{"formula": "monoclinic AlSc3Y2N6", "sg": "C2/m, #12", "case": "neutral vacancy on the Sc sublattice (VSc) (site 2 of 2), simulation box of 36 atoms", "xc": "PBE0", "remark": "doubtful: the moment doesn't fit the electron count, so bands are partly filled on this k-mesh", "theoretical maximum bandgap in the neighbourhood of the Fermi energy [eV]": 0.968, "theoretical highest occupied to lowest unoccupied eigenvalue gap [eV]": 0.000, "total magnetic moment per cell [μB]": 1.5, "largest local spin magnetic moment μ_spin [μB]": 0.311}
{"formula": "(010) monoclinic SiGe2N4 surface", "sg": "P2_1/m, #11", "case": "7.6 Å thin film", "xc": "r2SCAN meta-GGA", "E_surf [J/m^2]": 2.5}
{"formula": "trigonal SnHf3S8", "sg": "P-3m1, #164", "xc": "DFT (PBE)", "theoretical maximum bandgap in the neighbourhood of the Fermi energy [eV]": 0.916, "theoretical highest occupied to lowest unoccupied eigenvalue gap [eV]": 0.916}
{"formula": "(11-20) trigonal NiRu2 surface", "sg": "P-3m1, #164", "case": "6.6 Å thin film", "xc": "MACE-MPA-0 (machine-learned potential)", "E_surf [J/m^2]": 2.5}
{"formula": "(11-20) trigonal Al3InP4 surface", "sg": "P3m1, #156", "case": "4.0 Å thin film", "xc": "DFT (PBE)", "ionization potential [eV]": 5.9}
{"formula": "(110) fluorite-type nickel disilicide surface", "case": "5.8 Å thin film", "xc": "r2SCAN meta-GGA", "E_vac − EF [eV]": 5.1, "measured": "NiSi2 (Fm-3m): work function = 5.03 eV"}
{"formula": "(11-20) trigonal GaInPSb surface", "sg": "P3m1, #156", "case": "6.3 Å thin film", "xc": "DFT (PBE)", "CBM depth below vacuum [eV]": 4.6}
{"formula": "beta-nickel diarsenide", "xc": "r2SCAN meta-GGA", "DOS near EF (about ±0.4 eV) [states/eV per atom]": 0.301}
{"formula": "(11-20) NiAs-type lanthanum monoiodide surface", "case": "8.0 Å thin film", "xc": "PET-OMat-S (machine-learned potential)", "E_surf [J/m^2]": 0.5}
{"formula": "(100) monoclinic CoRuGeSi surface", "sg": "P2_1, #4", "case": "13.9 Å thin film", "xc": "r2SCAN meta-GGA", "DOS near EF (about ±0.2 eV) [states/eV per atom]": 0.395, "spin polarization ratio near the Fermi energy [%]": -5.93, "largest local spin magnetic moment μ_spin [μB]": 1.006}
{"formula": "AuAg3", "sg": "R-3m", "case": "(11-20) surface, 5.9 Å film", "xc": "DFT (PBE)", "E_surf [J/m^2]": 0.9}
{"formula": "(10-10) α-lithium nitride surface", "case": "18.8 Å thin film", "xc": "DFT (PBE)", "remark": "doubtful: the cell may not be fully relaxed", "CBM depth below vacuum [eV]": 1.8}
{"formula": "(0001) β-silicon nitride surface", "sg": "P6_3/m, #176", "case": "5.9 Å thin film", "xc": "r²SCAN+D3(BJ)", "CBM depth below vacuum [eV]": 3.7, "measured": "Si3N4 (amorphous): electron affinity = 2 eV"}
{"formula": "trigonal Mo2W2S5Se3", "sg": "P3m1, #156", "case": "neutral vacancy on the W sublattice (VW) (next to 6 S), relative to the pure elements, supercell of 36 atoms", "xc": "rVV10", "formation energy [eV]": 4.8}
{"formula": "Cr2ICl5", "case": "sheet", "xc": "r2SCAN meta-GGA", "remark": "doubtful", "ionization potential [eV]": 7.1}
{"formula": "(100) orthorhombic PdPtGeSi surface", "sg": "Pmn2_1, #31", "case": "5.4 Å thin film", "xc": "WC", "E_vac − EF [eV]": 4.6}